First-principles data

Formula	Symmetry	Case	Method	Result
AlCo₄W	No. 164	(101̄0) surface plane, 4.0 Å film	DFT (r2SCAN)	average nearest-neighbor distance ⟨dNN⟩ 2.384 Å; geometric slab thickness excluding atomic radii 2.714 Å; shortest interatomic distance 2.280 Å
ordered Hf₀.₄Zr₀.₆Se₁.₄Te₀.₆	No. 8	nanosheet, 2 layers	r2SCAN+D3(BJ)	average nearest-neighbor distance ⟨dNN⟩ 2.712 Å; z_max − z_min of the atomic positions 10.11 Å; average layer-to-layer distance 6.441 Å
Hg2ZnS3	Cmc21	(100) surface, 12.1 Å film	hybrid DFT (HSE06)	average nearest-neighbor distance ⟨dNN⟩ 2.397 Å; geometric slab thickness excluding atomic radii 10.17 Å; shortest interatomic distance 2.335 Å
AgCuHfIn	No. 216	(1 1 0) surface plane, 6.9 Å film	DFT (r2SCAN)	average nearest-neighbor distance ⟨dNN⟩ 2.754 Å; geometric slab thickness excluding atomic radii 5.265 Å; shortest interatomic distance 2.673 Å